Calculated properties

| crystal | symmetry | system | method | result |
|---|---|---|---|---|
| Ta-W compound Ta2W3 | - | (001) film, roughly 8 Å in thickness, a {100} face of the cubic parent, outermost tungsten substituted with niobium | HSE06 | density of states within about 0.2 eV of the Fermi level 0.877 states/eV per atom |
| Ta-W-Mo compound Ta3WMo2 | P4/mmm | (101) surface, t_film = 12.1 Å | SOGGA | density of states within about 0.2 eV of the Fermi level 0.904 states/eV per atom |
| Ta-Sn compound Ta5Sn | Cmmm | - | PBEsol | density of states within about 0.2 eV of the Fermi level 0.718 states/eV per atom; shear modulus (Hill average) 67.00 GPa; Young's modulus (Hill average) 180.4 GPa; Poisson's ratio (Hill average) 0.346; longitudinal speed of sound in a polycrystal 4.267 km/s; transverse speed of sound in a polycrystal 2.068 km/s |
| Ca-Zn-In compound CaZnIn | P-62m | - | PBEsol | density of states within about 0.2 eV of the Fermi level 0.574 states/eV per atom |
| Ta9Nb2 | C2/m | (001) surface, 10.9 Å film | v2-sregTM | density of states within about 0.2 eV of the Fermi level 1.330 states/eV per atom |
| Ru4CuAl5 | P4/mmm | (101) surface, 11.8 Å film | LDA | density of states within about 0.2 eV of the Fermi level 0.681 states/eV per atom |
| FePdSb4 | P21/c | (010) surface, 12.7 Å film | TASK | density of states within about 0.2 eV of the Fermi level 0.341 states/eV per atom |
| Mo-Al compound MoAl4 | I4/m | (100) surface, t_film = 9.8 Å | PBEsol | density of states within about 0.2 eV of the Fermi level 0.590 states/eV per atom |